Computed values

RuIrO4 (space group Cmmm), (010) surface, 9.5 Å film / LDA (VWN) / electronic DOS in a window of about ±0.2 eV centered on the Fermi energy 0.576 states/eV per atom
In3AlAsSb3 (space group P3m1) / GGA-PBEsol / electronic DOS in a window of about ±0.4 eV centered on the Fermi energy 0.069 states/eV per atom
perovskite YScO3, La_Sc center, 25% La-doped / optB86b-vdW / calculated largest spacing between adjacent energy levels near the Fermi level 4.025 eV / calculated energy separation between the highest filled and lowest empty states 4.025 eV; vs observed: YScO3 (amorphous): band gap 6.0 eV (film)
Sn3PtS6Se2 (space group P3m1), P substituting for Se (next to 3 Pt), 1 in 6 / DFT-LDA (remark: doubtful: it includes the strain energy of another functional's geometry) / energy of substitution 0.6 eV
La4As3Se (space group P2/c), neutral V_As center (site 2 of 3), supercell size: 32 atoms / HSE06 hybrid DFT / electronic DOS in a window of about ±0.4 eV centered on the Fermi energy 0.289 states/eV per atom
Hf5Al11 (space group P4mm), neutral Al vacancy (site 4 of 7), 32-atom cell, Hf-rich / r2SCAN meta-GGA / formation enthalpy 1.3 eV
Cs4ClI3 (space group Cmmm), neutral Cl_i center, supercell size: 32 atoms / DD-RSH-CAM / calculated energy separation between the highest filled and lowest empty states 3.560 eV / M_tot per cell 1 μ_B / maximum local spin moment 0.445 μ_B
MnSn2 (space group I4/mcm), Lu substituting for Sn, 1 in 16 / r²SCAN+rVV10 / electronic DOS in a window of about ±0.4 eV centered on the Fermi energy 0.589 states/eV per atom / spin polarization near the Fermi level -31.66 % / M_tot per cell 26.68 μ_B / maximum local spin moment 3.721 μ_B
In4PSb3 (space group R3m) / TM / electronic DOS in a window of about ±0.4 eV centered on the Fermi energy 0.067 states/eV per atom
Pb5CdSe3Te3 (space group P1), Sb substituting for Te (next to 1 Cd and 5 Pb), 1 in 6 / r2SCAN meta-GGA / energy of substitution 1.5 eV
CsCuS (space group Cmcm) / optPBE-vdW / direction-averaged hole mass mh (harmonic mean) 0.674 mₑ
sphalerite-type CdTe, Nb_Cd center, 25% Nb-doped / PBEsol+DMFT / long-time d-shell moment in the paramagnet (maximum over sites) 2.470 μ_B / max. instantaneous d moment 2.793 μ_B